DFT results

a-SiO2 surface at a coverage of 4.1 F nm⁻², etch step (*O)3SiF + CH3F(g) → (*O)2SiF2 + *OCH3 (CH3F breaking the Si-O back bond), at the Si that starts bonded to F at 1.56, O at 1.61, O at 1.62 and O at 1.64 Å, whose 1.61 Å bond breaks, 1.45 nm² cell | HSE06-D3(BJ)//r2SCAN+rVV10 (remark: one edge is a state of the slab's back; one patch of a glass that a learned potential made; one site of one small amorphous model; other bonds change too; the surface is metastable, as it has a lower form) | calculated electronic gap of the thin slab model with surface-bound products, counting surface states: 7.12 eV
H-terminated Si0.5Ge0.5(100)-(2×1) with one H per dimer atom, etch step (*Ge)(*Si)(*SiH)Ge(OH) + H2O(g) → (*Si)(*SiH)Ge(OH)2 + *GeH (H2O breaking the Ge-Ge back bond), at the Ge that starts bonded to O at 1.81, Si at 2.40, Si at 2.47 and Ge at 2.45 Å, whose 2.45 Å bond breaks, 1.22 nm² cell | HSE06-D3(BJ)//r2SCAN+rVV10 (remark: its k-points omit Γ, so the gap may be too wide; one random arrangement of the alloy) | calculated band gap of the thin slab before the reaction step, including surface states: 2.04 eV | highest occupied orbital energy of the initial slab on the absolute vacuum scale: -5.28 eV | pre-reaction lowest unoccupied energy level of the slab with respect to vacuum: -3.24 eV | calculated electronic band gap of the thin slab in the transition structure, with surface states included: 1.92 eV | calculated electronic gap of the thin slab model with surface-bound products, counting surface states: 2.17 eV